Simulation summary

At the r2SCAN with HSE06 band edges level, palladium incorporated on the magnesium sublattice (PdMg) in Zn7MgSe8 (F-43m) (ordered alloy) shows an E_ZPL (hole capture, initial charge -1) of 1.55 eV, a relaxation energy for hole capture in charge state -1 of 0.21 eV, an average phonon energy ⟨ħω⟩ for hole trapping at a defect of charge -1 of 23 meV, a lower-bound Huang-Rhys factor for capture of a hole by the defect with charge -1 of 9.0, a classical hole capture barrier (q = -1) of 2.18 eV and an emission FWHM at 300 K for hole capture in charge state -1 of 0.25 eV.

At the DD-RSH-CAM level, platinum incorporated on the hafnium sublattice (PtHf) in ZrHfO4 (P21) (ordered alloy) shows an E_ZPL (hole capture, initial charge -1) of 3.40 eV, a relaxation energy for hole capture in charge state -1 of 1.66 eV, an average phonon energy ⟨ħω⟩ for hole trapping at a defect of charge -1 of 50 meV, a lower-bound Huang-Rhys factor for capture of a hole by the defect with charge -1 of 33.4, a classical hole capture barrier (q = -1) of 0.46 eV and a photoluminescence peak energy for radiative recombination of a valence-band hole with the defect in charge state -1 of 1.74 eV.